gas-phase dissociation RuCp(SiH3)(CO)⁻ (rearranged) → Ru(SiH3)(CO)⁻ + Cp
functional: ωB97M-V//ωB97X-D3(BJ)
remark: not checked against measurements; a ground state's spin is unsure
D(0 K): 4.41 eV

the gas-phase dissociation SiO(OH)⁻ → Si(OH)⁻ + O
functional: ωB97M-V//ωB97X-D3(BJ)
remark: not checked against measurements
D(0 K): 7.94 eV

removal of a neutral N₂ fragment from Rh(CO)(N₂)⁺ in vacuum to leave Rh(CO)⁺
functional: ωB97M-V//ωB97X-D3(BJ)
remark: not checked against measurements
D(0 K): 0.88 eV

dissociation of gaseous GeCl₃(O₂CH)⁻ into GeCl₃⁻ and O₂CH
functional: ωB97M-V//ωB97X-D3(BJ)
remark: not checked against measurements
D(0 K): 1.91 eV

gas-phase dissociation Rh(allyl)3⁺ → Rh(allyl)2 + allyl⁺
functional: ωB97M-V//ωB97X-D3(BJ)
remark: not checked against measurements
D(0 K): 3.04 eV

anion fragmentation (AlCl(SH)⁻ → AlCl + SH⁻, gas phase)
functional: ωB97M-V//ωB97X-D3(BJ)
remark: not checked against measurements
D(0 K): 1.80 eV

O atom loss from gas-phase MoOF⁻ to give MoF⁻
functional: ωB97M-V//ωB97X-D3(BJ)
remark: not checked against measurements; a ground state's spin is unsure
D(0 K): 6.82 eV

the gas-phase dissociation WSCl⁺ → WCl⁺ + S
functional: ωB97M-V//ωB97X-D3(BJ)
remark: not checked against measurements
D(0 K): 5.07 eV

the gas-phase dissociation GeEtCl2⁻ → GeCl2⁻ + C2H5
functional: ωB97M-V//ωB97X-D3(BJ)
remark: not checked against measurements
D(0 K): 2.57 eV

gas-phase dissociation PHMe2⁺ → PHMe + CH3⁺
functional: ωB97M-V//ωB97X-D3(BJ)
remark: not checked against measurements
D(0 K): 4.56 eV

unimolecular decomposition PdF₂⁻ → F⁻ + PdF in vacuum
functional: ωB97M-V//ωB97X-D3(BJ)
remark: not checked against measurements
D(0 K): 3.13 eV

gas-phase dissociation MoCp(NH2)2⁻ → MoCp(NH2) + NH2⁻
functional: ωB97M-V//ωB97X-D3(BJ)
remark: not checked against measurements; a ground state's spin is unsure
D(0 K): 2.99 eV